DFT results

Task: estimate the EAM (force field) result for TiAgAl₅ (P4/mmm).
Answer: lowest q = 0 optical phonon frequency ν_opt (minus sign if imaginary) 92.02 cm^-1